Calculations on a neutral Ru-on-Co antisite (next to 9 Co and 3 Ni) in RuCo2Ni [P3m1] (36-atom cell, from the pure elements) with DFT (PBEsol) yield a ΔEf of 0.32 eV.

Calculations on the neutral Pd vacancy (V_Pd) (site 2 of 4) in LaPd9In2 [No. 123] (pure-element reservoirs, 24-atom supercell) with DFT (r2SCAN) yield a ΔEf of 1.16 eV.